Computed values

At the r2SCAN+rVV10//rev-vdW-DF2 level, the reaction NiCp(NO)* → Ni(cyclo[CCHCHCHCH])(NO)* + H* on Ni-terminated δ-Ni2Si(100) (axes b < a < c) precovered with 7.6 H per nm² (slab cell with a surface area of 1.05 nm²) (remark: the same calculation in rev-vdW-DF2 missed its lab check on clean surfaces' barriers; the barrier may be too high, as the path starts above the reactants' lowest state; the layer rearranges into a higher form than its reference, and a lower one may exist) shows an energy of the transition state relative to the gas-phase reactant of -0.92 eV and an energy of the transition state less that on the clean surface, both relative to the gas of 1.30 eV. According to r2SCAN+rVV10//rev-vdW-DF2, the reaction HI* → H* + I* on Ru(0001) precovered with 1.3 cod per nm² (1.59 nm² cell, cod: 1,5-cyclooctadiene) (remark: the same calculation in rev-vdW-DF2 missed its lab check on clean surfaces' barriers; any barrier to entering the layer is left out; the saddle is mainly another motion than the bond's breaking) has an energy of the transition state relative to the gas-phase reactant of -0.65 eV. According to rev-vdW-DF2, MoO<sub>2</sub>Br<sub>2</sub>* dissociation to MoOBr<sub>2</sub>* + O* on CH<sub>3</sub>/Mo(321) with 7.2 CH<sub>3</sub> species/nm² (slab cell with a surface area of 1.11 nm²) (remark: this method missed its lab check on clean surfaces' barriers; the barrier may be too high, as the path starts above the reactants' lowest state; the layer rearranges into a higher form than its reference, and a lower one may exist; the search may have missed a lower arrangement of the layer) has an energy of the transition state relative to the gas-phase reactant of -2.73 eV and an energy of the transition state less that on the clean surface, both relative to the gas of 3.52 eV. According to RPBE//rev-vdW-DF2, the reaction Rh(C2H4)2(Cp)* → Rh(cyclo[CCHCHCHCH])(C2H4)2* + H* on Rh(100) (remark: the barrier may be far too high, as the path may not begin at the reactant's lowest pose) has an energy of the transition state relative to the gas-phase reactant of -0.11 eV.